First-principles data

gas-phase dissociative ionization e⁻ + Sc(NH2)(OEt)2 → Sc(NH2)(OEt) + OEt⁺ (rearranged) + 2 e⁻
functional: B2GP-PLYP-D3(BJ)//ωB97X-D3(BJ)
remark: not checked against measurements
thermochemical threshold energy at 0 K: 11.36 eV

the gas-phase dissociative ionization e⁻ + InCl2(hmds) → InCl2 + hmds⁺ (rearranged) + 2 e⁻, hmds: bis(trimethylsilyl)amido
functional: PBE0-D3(BJ)//ωB97X-D3(BJ)
remark: not checked against measurements
thermochemical threshold energy at 0 K: 8.80 eV